Calculated properties

As substituting for Si (next to 2 C) in Si4C [I41/amd] (1 in 40) was studied in r2SCAN meta-GGA, where its D(E) averaged from about 0.4 eV below to about 0.4 eV above E_F equals 0.127 states/eV per atom.
Within HSE06 hybrid DFT, MgCd₂Se₃ [Cm] is found to have a calculated max. energy gap near E_F of 2.023 eV and a calculated HOMO-LUMO gap of 2.023 eV.
Within OFR2, a neutral missing silicon atom (v(Si)) (site 4 of 4) in RuCo₇Si₈ [R3] (32-atom cell) is found to have a D(E) averaged from about 0.4 eV below to about 0.4 eV above E_F of 0.478 states/eV per atom, a DOS spin polarization near E_F of -36.50 %, a total magnetization of the cell of 6.246 μ_B and a maximum spin magnetic moment on a single atom of 0.692 μ_B.
Within HSE06 hybrid DFT, a neutral Si-on-Sn antisite (site 1 of 2) in Sn3Si5 [P-4m2] (32-atom cell) is found to have a calculated max. energy gap near E_F of 0.705 eV and a calculated HOMO-LUMO gap of 0.705 eV.
A titanium dopant on a zirconium site (Ti(Zr)) in ZrCuGe [Pnma] (1 in 8) was studied in vdW-DF2, where its D(E) averaged from about 0.4 eV below to about 0.4 eV above E_F equals 0.470 states/eV per atom.
Within r2SCAN meta-GGA, the (110) surface of MgLa₂N₂ [I4/mmm] (10.6 Å film) is found to have a specific surface energy of 0.7 J/m².
Within PBEsol+DMFT, the (110) surface of Mn₂Fe₃Co₂ [C2/m] (7.6 Å film) is found to have a largest local d moment surviving at long times in the paramagnet of 3.755 μ_B and a largest equal-time local magnetic moment of any d shell of 3.864 μ_B.
A (101̄1) surface slab of AlB₂ (aluminum diboride) (about 10 Å thick, with Mn for the outermost Al) was studied in PBEsol+SOC, where its workfunction equals 4.7 eV.
Within r2SCAN+rVV10, FeCo₃Ge [Cmcm] is found to have a total magnetic moment per atom of 1.5 μB/atom.
Pt7Ag6 [R-3m] was studied in r2SCAN+SOC (remark: doubtful: it includes the strain energy of another functional's geometry), where its formation energy from the elements equals 0.0 eV per atom.
L12 TiRh₃ was studied in r2SCAN+SOC, where its calculated E_g equals 0.0 eV. Experimentally, TiRh3 (Pm-3m) has a band gap of 0 eV (a metal, no gap).
The (11-20) surface of Ba2AuO2I [R-3m] (10.8 Å film) was studied in BEEF-vdW, where its electron affinity equals 2.3 eV.